LaIrGe (lanthanum iridium germanide) (space group P6₃/mmc, No. 194), (112̄0) surface, d_slab = 8.5 Å by HSE06 hybrid DFT -> work function 3.71 eV
intermetallic OsAl, thin film exposing the (110) face, with a thickness of about 11 Å by r2SCAN meta-GGA -> work function 4.94 eV
SrLaO₄ (strontium lanthanum oxide) (space group Cm, No. 8), (010) surface, d_slab = 10.1 Å by BLYP -> work function 3.77 eV
Bi₃S₄ (bismuth sulfide) (space group R3̄m, No. 166), freestanding sheet, 2 layers thick by OFR2 (remark: doubtful) -> work function 4.70 eV
ZrIrP (space group Pnma), (100) surface, 9.7 Å film by GAM -> work function 4.36 eV
intermetallic ThPtIn(101̄0) surface (space group P6̄2m, No. 189), d_slab = 6.5 Å by N12 -> work function 2.76 eV
ScAgGe (scandium silver germanide) (space group P6̄m2, No. 187), (112̄0) surface, d_slab = 8.6 Å by optPBE-vdW -> work function 4.32 eV
SnGeSe4, Sb substituting for Sn in a sheet, 1 in 4 by DFT-LDA (remark: doubtful) -> work function 5.74 eV
Hf₂TlC MAX phase(101̄0) surface, d_slab = 14.3 Å by MS-PBEl -> work function 3.53 eV
TiNbC (space group R3m), (11-20) surface, 7.7 Å film by DFT (PBEsol) -> work function 3.35 eV
RhCo (space group I41/amd), (110) surface, 10.2 Å film by HSE06 hybrid DFT (remark: doubtful) -> work function 4.42 eV
intermetallic YAgAl(101̄0) surface (space group P6̄2m, No. 189), d_slab = 12.4 Å by HSE06 hybrid DFT -> work function 3.17 eV
ordered V₂In₀.₅Ga₀.₅C(112̄0) surface (space group P6̄m2, No. 187), d_slab = 7.4 Å by HSE06 hybrid DFT -> work function 3.76 eV
Nb2RhCo (space group P4/mmm), (110) surface, 4.0 Å film by DFT (PBEsol) -> work function 4.20 eV
VMoTaO₆ (vanadium molybdenum tantalum oxide) (space group P4̄2₁m, No. 113), (100) surface, d_slab = 9.5 Å by r2SCAN meta-GGA -> work function 4.96 eV
intermetallic Pt₂Cu₃(001) surface (space group P4₂/m, No. 84), d_slab = 7.6 Å by optPBE-vdW -> work function 5.37 eV
intermetallic Hf₂IrPd, thin film exposing the (001) face, roughly 9 angstroms thick, using the ordered phase's crystallographic axes, outermost iridium atoms replaced by cobalt by DFT (PBEsol) -> work function 3.97 eV
Pt₇AlGe₂ (platinum aluminum germanide) (space group I4/mmm, No. 139), (100) surface, d_slab = 7.9 Å by r2SCAN meta-GGA -> work function 5.15 eV
IrRhCoNi (space group R3m), (11-20) surface, 3.9 Å film by DFT (PBEsol) -> work function 4.69 eV
Sc2CrC2 (space group C2/m), (001) surface, 22.0 Å film by HSE03 -> work function 3.20 eV
Ba₂YOsO₆ (barium yttrium osmium oxide) (space group Fm3̄m, No. 225), (110) surface, d_slab = 11.8 Å by DFT (PBEsol) (remark: not the ground state; doubtful) -> work function 3.20 eV
SrAg₂GaS₄ (strontium silver gallium sulfide) (space group I4̄2m, No. 121), (100) surface, d_slab = 10.1 Å by r2SCAN meta-GGA -> work function 6.20 eV
intermetallic SrNi₄In₂(101) surface (space group I4/mcm, No. 140), d_slab = 5.5 Å by r²SCAN+rVV10 -> work function 3.42 eV
Zr3NbN3 (space group Cmcm), (001) surface, 9.2 Å film by HSE06 hybrid DFT -> work function 2.93 eV
Hf₂ZrMo₃N₆ (hafnium zirconium molybdenum nitride) (space group P6̄2m, No. 189), (101̄0) surface, d_slab = 13.2 Å by vdW-DF-C09 -> work function 3.86 eV
intermetallic Co₃Pd₃Ni(112̄0) surface (space group R3m, No. 160), d_slab = 6.5 Å by r2SCAN meta-GGA -> work function 4.44 eV
Hf4GaAsN2 (space group P-6m2), (11-20) surface, 8.2 Å film by DFT-LDA -> work function 3.40 eV
intermetallic Sc₄RhGa₃, thin film exposing the (110) face, thickness ≈ 9 Å, Al substituted for the outermost Ga by HSE06 hybrid DFT -> work function 3.89 eV
SrCaGe (strontium calcium germanide) (space group P4/nmm, No. 129), (100) surface, d_slab = 7.3 Å by LAK (remark: doubtful) -> work function 2.96 eV
Sc5Co4Cu (space group P4/mmm), (110) surface, 6.5 Å film by r²SCAN+rVV10 -> work function 3.94 eV
intermetallic Sc₂Pd₂Sn(100) surface (space group P4/mbm, No. 127), d_slab = 3.7 Å by rev-vdW-DF2 -> work function 4.28 eV
ZrRuFeSn (space group F-43m), (110) surface, 8.9 Å film by BEEF-vdW -> work function 4.32 eV